DFT results

Task: estimate the SevenNet-0 (machine-learned potential) result for Ca3SbBr3 [Pm-3m].
Answer: formation energy -1.75 eV atom⁻¹

Task: estimate the GGA-PBEsol result for the MnFe7 (010) surface [Cmmm] (9.8 Å thick layer) (remark: doubtful).
Answer: mean nearest-neighbour (NN) spacing 2.392 angstrom, film thickness measured between the outermost atomic centers 7.902 angstrom and min. internuclear distance 2.267 angstrom

Q: What does r²SCAN+D3(BJ)-ATM give for Ag2Cu4Al [R3m] (remark: doubtful: it includes the strain energy of another functional's geometry)?
A: The formation energy is 0.09 eV atom⁻¹.

Q: What does r²SCAN+rVV10 give for the ordered Mg0.5Cd0.5S (010) surface [Pmc2_1] (14.1 Å thick layer)?
A: The E_vac − E_VBM is 6.67 eV.